Relaxed structures from a DFT study of C on Si's site next to Si on C's site in SiC (P63mc)

They can include metastable forms and reference structures, such as a clean host or a free molecule. Learned potentials proposed many of the starting structures, and made any amorphous part.

A periodic cell (200 C and 200 Si atoms, charge +1, net moment 1 μB), relaxed in DD-r2SCAN (15.1% exact exchange):
400
Lattice="15.3472 0 0 -7.6736 13.291 0 0 0 20.0951" pbc="T T T"
Si 12.278 0.001 0
Si -1.535 2.659 -0.001
Si 10.744 2.659 0
Si -3.069 5.317 0.001
Si -0.001 5.316 0
Si 9.21 5.317 0
Si -4.604 7.975 -0.001
Si -1.536 7.975 0
Si 1.534 7.974 0.001
Si 4.603 7.975 0.001
Si 7.674 7.975 0
Si 3.069 10.633 0.001
Si 6.139 10.633 0
C 6.14 -0.001 1.875
C 9.211 0.001 1.879
C 12.278 0.001 1.884
C 15.343 0.002 1.876
C -1.534 2.658 1.884
C 1.532 2.659 1.878
C 4.604 2.66 1.875
C 7.676 2.66 1.878
C 10.744 2.659 1.884
C -3.069 5.317 1.885
C 0 5.316 1.886
C 3.066 5.317 1.881
C 6.141 5.318 1.879
C 9.209 5.317 1.884
C -4.604 7.975 1.884
C -1.536 7.975 1.886
C 1.533 7.974 1.886
C 4.603 7.975 1.885
C 7.674 7.975 1.884
C -3.071 10.63 1.878
C -0.001 10.63 1.881
C 3.069 10.633 1.885
C 6.139 10.633 1.885
C 9.207 10.629 1.876
C -4.607 13.29 1.875
Si 0 1.771 2.51
Si 3.066 1.774 2.495
Si 6.141 1.774 2.496
Si 9.21 1.773 2.508
Si 12.278 1.772 2.511
Si -1.535 4.43 2.513
Si 1.534 4.428 2.512
Si 4.604 4.437 2.498
Si 7.675 4.432 2.508
Si 10.744 4.431 2.512
Si -3.07 7.089 2.513
Si -0.001 7.088 2.513
Si 3.068 7.089 2.51
Si 6.139 7.09 2.51
Si 9.209 7.089 2.511
Si -4.605 9.748 2.51
Si -1.537 9.747 2.512
Si 1.534 9.746 2.51
Si 4.604 9.747 2.512
Si 7.673 9.747 2.511
Si -6.149 12.4 2.492
Si -3.069 12.402 2.495
Si 0.005 12.402 2.498
Si 3.07 12.405 2.51
Si 6.138 12.405 2.511
C 0.001 1.77 4.405
C 3.068 1.773 4.384
C 6.142 1.774 4.386
C 9.21 1.773 4.401
C 12.279 1.772 4.403
C -1.535 4.429 4.404
C 1.535 4.425 4.408
C 4.605 4.443 4.384
C 7.674 4.432 4.401
C 10.744 4.431 4.403
C -3.07 7.09 4.404
C -0.002 7.088 4.406
C 3.068 7.089 4.402
C 6.139 7.091 4.402
C 9.208 7.09 4.403
C -4.606 9.75 4.405
C 1.534 9.746 4.402
C 4.603 9.747 4.403
C 7.673 9.747 4.404
C -1.54 9.75 4.408
C -6.158 12.394 4.372
C -3.07 12.404 4.384
C 0.011 12.399 4.384
C 3.072 12.405 4.402
C 6.138 12.405 4.404
Si 9.212 -0.001 5.015
Si 12.279 0 5.022
Si 1.537 2.649 5.026
Si -1.534 2.657 5.023
Si 4.605 2.675 4.978
Si 7.676 2.66 5.015
Si 10.745 2.659 5.021
Si -3.069 5.317 5.023
Si -0.001 5.314 5.025
Si 3.069 5.318 5.017
Si 6.14 5.321 5.016
Si 9.21 5.318 5.021
Si -4.605 7.976 5.023
Si -1.538 7.976 5.025
Si 1.533 7.974 5.021
Si 4.603 7.975 5.021
Si 7.674 7.976 5.022
Si -3.077 10.639 5.026
Si 0.001 10.632 5.017
Si 3.069 10.633 5.021
Si 6.138 10.632 5.022
Si 9.206 10.634 5.023
Si -4.629 13.277 4.958
Si -1.52 13.284 4.977
Si 7.673 13.289 5.023
C -4.643 13.269 6.812
C 9.211 0 6.905
C 12.281 -0.001 6.908
C 1.543 2.639 6.929
C -1.531 2.656 6.909
C 4.608 2.684 6.856
C 7.675 2.66 6.908
C 10.746 2.659 6.908
C -3.068 5.318 6.908
C 0.002 5.311 6.913
C 3.071 5.316 6.907
C 6.14 5.319 6.905
C 9.21 5.319 6.908
C -4.605 7.98 6.909
C -1.539 7.979 6.913
C 1.534 7.974 6.908
C 4.603 7.974 6.908
C 7.674 7.978 6.908
C -6.14 10.639 6.918
C -3.082 10.65 6.929
C 0 10.635 6.907
C 3.068 10.632 6.908
C 6.135 10.631 6.908
C -7.669 13.287 6.918
C -1.511 13.282 6.856
Si 4.579 0.871 7.302
Si 7.677 0.887 7.52
Si 10.749 0.888 7.532
Si 13.817 0.884 7.536
Si 0.005 3.534 7.538
Si 3.075 3.544 7.524
Si 6.141 3.548 7.52
Si 9.214 3.548 7.534
Si 12.283 3.545 7.535
Si -1.535 6.203 7.537
Si 1.534 6.202 7.532
Si 4.605 6.205 7.532
Si 7.678 6.208 7.532
Si 10.746 6.207 7.535
Si -3.076 8.871 7.538
Si -0.001 8.861 7.532
Si 3.069 8.861 7.535
Si 6.138 8.861 7.535
Si 9.208 8.866 7.536
Si -1.533 11.524 7.524
Si 1.537 11.519 7.532
Si 4.603 11.518 7.535
Si 7.665 11.514 7.541
Si 1.555 0.853 7.552
Si -4.623 11.553 7.553
C 7.71 0.898 9.422
C 10.762 0.891 9.426
C 13.829 0.884 9.427
C 0.023 3.513 9.429
C 12.289 3.546 9.427
C 3.066 3.56 9.427
C 6.167 3.57 9.422
C 9.22 3.551 9.427
C -1.531 6.205 9.428
C 1.532 6.204 9.425
C 4.608 6.205 9.428
C 7.687 6.217 9.426
C 10.75 6.211 9.427
C -3.085 8.897 9.429
C 0 8.858 9.425
C 3.069 8.861 9.427
C 6.137 8.859 9.428
C 9.214 8.876 9.427
C -1.523 11.509 9.427
C 1.538 11.521 9.428
C 4.602 11.518 9.427
C 7.655 11.508 9.432
Si 4.338 0.733 9.492
C 1.623 0.766 9.505
C -4.664 11.656 9.505
Si -1.527 2.652 10.05
Si 10.756 2.663 10.049
Si -3.065 5.319 10.049
Si 0.005 5.304 10.05
Si 9.219 5.325 10.049
Si -4.606 7.984 10.05
Si -1.543 7.985 10.05
Si 9.249 -0.001 10.054
Si 1.558 2.612 10.064
Si 7.696 2.672 10.056
Si 3.068 5.347 10.059
Si 6.158 5.352 10.054
Si 1.538 7.977 10.053
Si 4.605 7.98 10.051
Si 7.678 7.988 10.05
Si 0.025 10.616 10.059
Si 3.074 10.631 10.051
Si 6.129 10.627 10.053
Si 9.186 10.644 10.062
Si -3.098 10.676 10.064
Si 4.618 13.288 10.05
Si 7.672 13.267 10.062
Si 4.635 2.867 10.161
C -4.812 13.171 10.153
Si -1.339 13.214 10.161
C -4.659 13.26 11.79
C 9.215 0 11.937
C 12.279 0 11.933
C -1.533 2.658 11.932
C 1.534 2.658 11.934
C 7.681 2.663 11.935
C 10.747 2.66 11.932
C -3.067 5.318 11.932
C 0.002 5.314 11.931
C 3.071 5.321 11.939
C 6.142 5.322 11.938
C 9.212 5.32 11.932
C -4.604 7.977 11.932
C -1.536 7.978 11.931
C 1.534 7.975 11.933
C 4.603 7.975 11.935
C 7.673 7.976 11.933
C -3.07 10.633 11.934
C 0.004 10.633 11.938
C 3.068 10.632 11.935
C 6.133 10.63 11.936
C 9.196 10.625 11.939
C 7.66 13.284 11.939
C 4.613 2.69 11.993
C -1.503 13.283 11.992
Si 3.056 1.753 12.529
Si -3.093 12.403 12.529
Si -0.005 1.767 12.563
Si 6.158 1.784 12.587
Si 9.218 1.775 12.568
Si 12.28 1.772 12.564
Si -1.534 4.43 12.562
Si 1.534 4.431 12.565
Si 7.68 4.438 12.568
Si 10.747 4.433 12.563
Si 4.606 4.464 12.604
Si -3.07 7.09 12.562
Si -0.002 7.088 12.561
Si 3.068 7.095 12.569
Si 6.141 7.096 12.568
Si 9.209 7.092 12.564
Si -4.612 9.746 12.563
Si -1.535 9.746 12.565
Si 1.539 9.743 12.569
Si 4.602 9.746 12.567
Si 7.666 9.744 12.568
Si -6.158 12.395 12.555
Si 0.03 12.39 12.604
Si 3.077 12.404 12.568
Si 6.132 12.4 12.568
C -0.002 1.771 14.448
C 3.069 1.756 14.425
C -0.001 7.089 14.449
C -4.606 9.747 14.448
C -6.139 12.405 14.443
C -3.084 12.414 14.425
C 6.144 1.776 14.46
C 9.21 1.772 14.454
C 12.278 1.772 14.451
C -1.534 4.43 14.45
C 1.537 4.429 14.451
C 4.604 4.441 14.474
C 7.674 4.433 14.454
C 10.744 4.431 14.451
C -3.07 7.089 14.45
C 3.068 7.09 14.455
C 6.139 7.091 14.454
C 9.208 7.09 14.451
C -1.535 9.75 14.451
C 1.535 9.746 14.455
C 4.602 9.746 14.454
C 7.67 9.746 14.454
C 0.009 12.4 14.474
C 3.071 12.404 14.454
C 6.136 12.403 14.454
Si 6.135 -0.001 15.068
Si 9.215 0.001 15.084
Si 12.279 0 15.076
Si 15.345 -0.001 15.071
Si -1.535 2.659 15.073
Si 1.535 2.653 15.063
Si 4.601 2.656 15.068
Si 7.679 2.662 15.08
Si 10.746 2.66 15.075
Si -3.068 5.317 15.073
Si -0.001 5.316 15.073
Si 3.065 5.321 15.084
Si 6.143 5.322 15.084
Si 9.211 5.319 15.075
Si -4.604 7.975 15.073
Si -1.536 7.975 15.073
Si 1.533 7.974 15.077
Si 4.603 7.976 15.078
Si 7.674 7.976 15.076
Si -3.074 10.636 15.063
Si 0.001 10.627 15.084
Si 3.07 10.632 15.078
Si 6.137 10.632 15.077
Si 9.206 10.632 15.071
Si -4.61 13.288 15.07
C 1.537 2.656 16.947
C 4.601 2.657 16.95
C -3.07 10.636 16.947
C -1.538 13.289 16.95
C -0.001 -0.001 16.953
C 3.068 -0.001 16.95
C 9.211 0.001 16.961
C 12.277 0 16.957
C -1.535 2.658 16.954
C 7.675 2.659 16.958
C 10.744 2.659 16.957
C -3.069 5.317 16.956
C 0 5.317 16.955
C 3.067 5.318 16.961
C 6.14 5.318 16.962
C 9.209 5.317 16.957
C -4.604 7.975 16.954
C -1.535 7.975 16.955
C 1.534 7.974 16.958
C 4.603 7.975 16.959
C 7.673 7.975 16.957
C -6.14 10.633 16.953
C 0 10.63 16.961
C 3.069 10.633 16.959
C 6.137 10.632 16.958
Si 1.533 0.886 17.58
Si 4.602 0.885 17.58
Si 7.673 0.886 17.582
Si 10.745 0.888 17.588
Si 13.812 0.887 17.583
Si 0 3.544 17.581
Si 3.067 3.544 17.582
Si 6.138 3.544 17.582
Si 9.21 3.546 17.586
Si 12.279 3.545 17.585
Si -1.535 6.203 17.585
Si 1.532 6.203 17.588
Si 4.603 6.204 17.588
Si 7.676 6.204 17.588
Si 10.744 6.203 17.585
Si -3.07 8.862 17.581
Si -0.001 8.859 17.588
Si 3.068 8.86 17.587
Si 6.139 8.861 17.587
Si 9.208 8.861 17.583
Si -4.606 11.518 17.58
Si -1.536 11.518 17.582
Si 1.535 11.518 17.588
Si 4.604 11.519 17.587
Si 7.672 11.519 17.583
C 1.533 0.886 19.469
C 4.603 0.886 19.468
C 7.673 0.886 19.47
C 10.744 0.888 19.475
C 13.811 0.887 19.471
C 0 3.545 19.47
C 3.068 3.544 19.47
C 6.138 3.544 19.47
C 9.21 3.545 19.474
C 12.278 3.545 19.474
C -1.535 6.203 19.475
C 1.533 6.203 19.475
C 4.603 6.203 19.476
C 7.675 6.203 19.475
C 10.744 6.203 19.474
C -3.07 8.861 19.47
C -0.001 8.859 19.475
C 3.068 8.86 19.476
C 6.138 8.861 19.476
C 9.208 8.86 19.471
C -4.605 11.518 19.469
C -1.536 11.518 19.47
C 1.534 11.519 19.475
C 4.603 11.519 19.476
C 7.673 11.519 19.472
Si 3.068 -0.001 20.087
Si 6.139 0 20.087
Si 9.209 0.001 20.091
Si 15.345 0.001 20.089
Si 1.533 2.659 20.09
Si 4.603 2.659 20.087
Si 7.675 2.659 20.09
Si 3.067 5.317 20.092
Si 6.14 5.317 20.091
Si -3.07 10.631 20.09
Si -0.001 10.631 20.092
Si 9.208 10.631 20.089

A periodic cell (200 C and 200 Si atoms), relaxed in DD-r2SCAN (15.1% exact exchange):
400
Lattice="15.3472 0 0 -7.6736 13.291 0 0 0 20.0951" pbc="T T T"
Si 9.208 0.001 0.001
Si 12.277 0.001 0.001
Si -1.535 2.658 -0.001
Si 7.673 2.658 -0.001
Si 10.742 2.658 0.001
Si -3.07 5.316 0
Si -0.001 5.316 0
Si 3.069 5.316 0.001
Si 6.138 5.316 0
Si 9.208 5.316 0
Si 1.534 7.975 0.001
Si 4.603 7.975 0.001
Si 3.069 10.634 0.002
C -0.002 0.002 1.879
C 3.069 0.003 1.876
C 6.14 0.002 1.879
C 9.207 0.001 1.886
C 12.278 0.001 1.886
C -1.535 2.658 1.885
C 1.531 2.661 1.877
C 4.607 2.661 1.877
C 7.673 2.658 1.884
C 10.742 2.658 1.885
C -3.07 5.316 1.884
C 0 5.316 1.884
C 3.069 5.316 1.885
C 6.138 5.316 1.884
C 9.208 5.316 1.884
C -4.605 7.973 1.879
C -1.535 7.972 1.879
C 1.534 7.975 1.884
C 4.603 7.975 1.884
C 7.673 7.972 1.879
C -3.068 10.632 1.876
C 0.002 10.636 1.881
C 3.069 10.634 1.885
C 6.136 10.636 1.881
C 9.206 10.632 1.876
Si 0 1.772 2.512
Si 3.069 1.782 2.496
Si 6.137 1.772 2.512
Si 9.207 1.773 2.514
Si 12.277 1.773 2.514
Si -1.535 4.43 2.513
Si 1.534 4.43 2.513
Si 4.604 4.43 2.513
Si 7.673 4.43 2.513
Si 10.742 4.43 2.513
Si -3.07 7.088 2.51
Si 0 7.088 2.511
Si 3.069 7.088 2.513
Si 6.138 7.088 2.511
Si 9.208 7.088 2.51
Si -4.605 9.745 2.501
Si -1.53 9.744 2.501
Si 1.535 9.747 2.511
Si 4.603 9.747 2.511
Si 7.668 9.744 2.501
Si -6.142 12.406 2.5
Si -3.067 12.406 2.5
Si -0.002 12.407 2.514
Si 3.069 12.406 2.515
Si 6.14 12.407 2.514
C 0.002 1.772 4.406
C 3.069 1.79 4.376
C 6.136 1.772 4.406
C 9.207 1.773 4.405
C 12.278 1.773 4.405
C -1.535 4.43 4.403
C 1.534 4.429 4.405
C 4.604 4.429 4.405
C 7.673 4.43 4.403
C 10.743 4.43 4.404
C -3.07 7.089 4.401
C 0.001 7.086 4.401
C 3.069 7.088 4.402
C 6.137 7.086 4.401
C 9.207 7.088 4.401
C -4.605 9.745 4.389
C -1.524 9.74 4.383
C 1.536 9.747 4.401
C 4.602 9.747 4.401
C 7.662 9.74 4.383
C -6.141 12.406 4.385
C -3.068 12.406 4.385
C -0.005 12.407 4.409
C 3.069 12.407 4.406
C 6.143 12.407 4.409
Si 0.009 0.001 5.032
Si 3.069 0.023 4.97
Si 6.129 0.001 5.032
Si 9.206 0.001 5.028
Si 12.279 0.001 5.028
Si -1.534 2.658 5.025
Si 1.537 2.657 5.027
Si 4.601 2.657 5.027
Si 7.672 2.658 5.025
Si 10.743 2.658 5.025
Si -3.07 5.316 5.024
Si 0.001 5.315 5.024
Si 3.069 5.316 5.024
Si 6.137 5.315 5.024
Si 9.207 5.316 5.024
Si -4.605 7.976 5.021
Si -1.532 7.973 5.019
Si 1.535 7.974 5.022
Si 4.603 7.974 5.022
Si 7.67 7.973 5.019
Si -3.055 10.625 4.989
Si 0.002 10.631 5.02
Si 3.069 10.633 5.023
Si 6.136 10.631 5.02
Si 9.193 10.625 4.989
C 3.069 0.037 6.82
C 0.018 0.002 6.93
C 6.12 0.002 6.93
C 9.203 0.001 6.914
C 12.282 0.001 6.914
C -1.532 2.657 6.909
C 1.54 2.653 6.919
C 4.598 2.653 6.919
C 7.67 2.657 6.909
C 10.743 2.658 6.909
C -3.069 5.316 6.909
C 0.002 5.314 6.909
C 3.069 5.318 6.908
C 6.136 5.314 6.909
C 9.207 5.316 6.909
C -4.605 7.976 6.909
C -1.532 7.973 6.905
C 1.536 7.974 6.907
C 4.602 7.974 6.907
C 7.67 7.973 6.905
C -3.046 10.619 6.858
C 0.003 10.631 6.905
C 3.069 10.632 6.906
C 6.135 10.631 6.905
C 9.184 10.619 6.858
Si -4.605 11.539 7.334
Si 7.662 0.886 7.541
Si 10.743 0.887 7.539
Si 13.823 0.886 7.541
Si 0.004 3.541 7.538
Si 3.069 3.55 7.544
Si 6.134 3.541 7.538
Si 9.206 3.543 7.537
Si 12.279 3.543 7.537
Si -1.532 6.2 7.536
Si 1.535 6.203 7.537
Si 4.603 6.203 7.537
Si 7.67 6.2 7.536
Si 10.743 6.203 7.537
Si -3.066 8.863 7.529
Si 0.002 8.859 7.536
Si 3.069 8.86 7.537
Si 6.135 8.859 7.536
Si 9.204 8.863 7.529
Si -1.53 11.512 7.538
Si 1.536 11.518 7.537
Si 4.602 11.518 7.537
Si 7.668 11.512 7.538
Si 1.575 0.878 7.561
Si 4.563 0.878 7.561
C 7.639 0.887 9.429
C 10.742 0.888 9.428
C 13.846 0.887 9.429
C 0.009 3.533 9.428
C 6.129 3.533 9.428
C 9.205 3.541 9.427
C 12.28 3.541 9.427
C 3.069 3.562 9.433
C -1.527 6.189 9.427
C 1.535 6.203 9.428
C 4.603 6.203 9.428
C 7.665 6.189 9.427
C 10.743 6.202 9.428
C -3.051 8.835 9.424
C 9.189 8.835 9.424
C 0.007 8.857 9.428
C 3.069 8.861 9.428
C 6.13 8.857 9.428
C -1.461 11.511 9.431
C 1.552 11.521 9.427
C 4.586 11.521 9.427
C 7.599 11.511 9.431
C 1.682 0.868 9.507
C 4.456 0.868 9.507
Si -4.605 11.794 9.521
Si 9.197 0.001 10.047
Si 12.288 0.001 10.047
Si -1.528 2.657 10.049
Si 7.666 2.657 10.049
Si 10.742 2.658 10.048
Si -3.069 5.314 10.048
Si 0.007 5.308 10.049
Si 6.131 5.308 10.049
Si 9.206 5.314 10.048
Si -4.605 7.977 10.049
Si -1.519 7.955 10.05
Si 7.657 7.955 10.05
C 3.069 0.238 10.138
Si 1.551 2.665 10.061
Si 4.586 2.665 10.061
Si 3.069 5.324 10.052
Si 1.538 7.972 10.05
Si 4.6 7.972 10.05
Si -2.904 10.561 10.129
Si 0.041 10.63 10.053
Si 3.069 10.634 10.05
Si 6.097 10.63 10.053
Si 9.042 10.561 10.129
Si -7.628 13.283 10.057
Si -1.581 13.283 10.057
C 3.069 0.061 11.786
C 6.14 0.001 11.932
C 9.206 0.001 11.931
C 12.279 0.001 11.931
C 15.345 0.001 11.932
C -1.534 2.659 11.932
C 1.533 2.672 11.939
C 4.605 2.672 11.939
C 7.672 2.659 11.932
C 10.742 2.659 11.932
C -3.069 5.316 11.932
C 0.001 5.316 11.933
C 3.069 5.322 11.937
C 6.137 5.316 11.933
C 9.207 5.316 11.932
C -4.605 7.974 11.932
C -1.529 7.971 11.937
C 1.536 7.975 11.936
C 4.602 7.975 11.936
C 7.667 7.971 11.937
C 0.01 10.629 11.94
C 3.069 10.633 11.935
C 6.128 10.629 11.94
C -3.032 10.609 11.993
C 9.17 10.609 11.993
Si -6.13 12.419 12.52
Si -3.08 12.419 12.52
Si 0.002 1.776 12.559
Si 3.069 1.787 12.55
Si 6.136 1.776 12.559
Si 9.207 1.773 12.56
Si 12.278 1.773 12.56
Si -1.534 4.431 12.561
Si 1.535 4.437 12.566
Si 4.603 4.437 12.566
Si 7.672 4.431 12.561
Si 10.742 4.431 12.561
Si -3.067 7.088 12.562
Si 0.003 7.085 12.564
Si 3.069 7.09 12.566
Si 6.135 7.085 12.564
Si 9.205 7.088 12.562
Si -4.605 9.741 12.568
Si -1.51 9.734 12.598
Si 1.54 9.746 12.568
Si 4.598 9.746 12.568
Si 7.648 9.734 12.598
Si 0 12.402 12.561
Si 3.069 12.406 12.559
Si 6.137 12.402 12.561
C -0.001 1.775 14.448
C 3.069 1.773 14.442
C 6.138 1.775 14.448
C 9.208 1.773 14.45
C 12.277 1.773 14.45
C -6.126 12.415 14.424
C -3.084 12.415 14.424
C 3.069 12.406 14.45
C -1.535 4.431 14.451
C 1.535 4.433 14.454
C 4.603 4.433 14.454
C 7.672 4.431 14.451
C 10.742 4.431 14.451
C -3.069 7.09 14.453
C 0.002 7.087 14.454
C 3.069 7.09 14.455
C 6.136 7.087 14.454
C 9.206 7.09 14.453
C -4.605 9.744 14.454
C -1.522 9.741 14.475
C 1.537 9.746 14.457
C 4.601 9.746 14.457
C 7.66 9.741 14.475
C -0.002 12.404 14.451
C 6.14 12.404 14.451
Si 0.005 0.002 15.06
Si 3.069 0.006 15.066
Si 6.133 0.002 15.06
Si 9.207 0.001 15.071
Si 12.278 0.001 15.071
Si -1.535 2.659 15.07
Si 1.535 2.66 15.068
Si 4.603 2.66 15.068
Si 7.673 2.659 15.07
Si 10.742 2.659 15.071
Si -3.07 5.317 15.072
Si 0 5.317 15.074
Si 3.069 5.318 15.075
Si 6.138 5.317 15.074
Si 9.207 5.317 15.072
Si -4.605 7.974 15.073
Si -1.532 7.971 15.081
Si 1.535 7.975 15.076
Si 4.602 7.975 15.076
Si 7.669 7.971 15.081
Si -6.14 10.637 15.061
Si -3.07 10.637 15.061
Si 0.006 10.634 15.082
Si 3.069 10.634 15.075
Si 6.132 10.634 15.082
C 0.002 0 16.947
C 3.069 0.002 16.95
C 6.136 0 16.947
C -6.14 10.637 16.948
C -3.069 10.637 16.948
C 9.208 0.001 16.955
C 12.277 0.001 16.955
C -1.535 2.659 16.954
C 1.535 2.659 16.952
C 4.603 2.659 16.952
C 7.673 2.659 16.954
C 10.742 2.658 16.955
C -3.07 5.316 16.956
C -0.001 5.317 16.957
C 3.069 5.318 16.958
C 6.138 5.317 16.957
C 9.208 5.316 16.956
C -4.605 7.975 16.956
C -1.534 7.972 16.962
C 1.534 7.975 16.959
C 4.603 7.975 16.959
C 7.672 7.972 16.962
C 0.003 10.635 16.962
C 3.069 10.635 16.959
C 6.135 10.635 16.962
Si 1.534 0.887 17.579
Si 4.603 0.887 17.579
Si 7.672 0.886 17.579
Si 10.742 0.887 17.584
Si 13.813 0.886 17.58
Si -0.001 3.544 17.582
Si 3.069 3.545 17.582
Si 6.138 3.544 17.582
Si 9.208 3.544 17.584
Si 12.277 3.544 17.584
Si -1.536 6.201 17.587
Si 1.534 6.203 17.586
Si 4.604 6.203 17.586
Si 7.673 6.201 17.587
Si 10.742 6.202 17.584
Si -3.07 8.863 17.58
Si 0 8.861 17.587
Si 3.069 8.862 17.587
Si 6.137 8.861 17.587
Si 9.208 8.863 17.58
Si -4.605 11.521 17.578
Si -1.535 11.521 17.581
Si 1.536 11.521 17.587
Si 4.602 11.521 17.587
Si 7.673 11.521 17.581
C 1.533 0.887 19.469
C 4.604 0.887 19.469
C 7.673 0.886 19.47
C 10.742 0.887 19.475
C 13.812 0.886 19.471
C -0.002 3.545 19.471
C 3.069 3.545 19.472
C 6.139 3.545 19.471
C 9.208 3.544 19.474
C 12.277 3.544 19.474
C -1.535 6.201 19.475
C 1.534 6.203 19.476
C 4.604 6.203 19.476
C 7.673 6.201 19.475
C 10.742 6.202 19.473
C -3.07 8.862 19.47
C 0 8.862 19.476
C 3.069 8.862 19.476
C 6.138 8.862 19.476
C 9.208 8.862 19.47
C -4.605 11.52 19.468
C -1.535 11.52 19.47
C 1.536 11.521 19.475
C 4.602 11.521 19.475
C 7.673 11.52 19.47
Si -0.001 0.001 20.09
Si 3.069 0.001 20.088
Si 6.139 0.001 20.09
Si 1.532 2.659 20.09
Si 4.605 2.659 20.09
Si -4.605 7.975 20.09
Si -1.536 7.974 20.092
Si 7.673 7.974 20.092
Si -6.14 10.634 20.088
Si -3.07 10.634 20.088
Si 0 10.635 20.093
Si 6.137 10.635 20.093
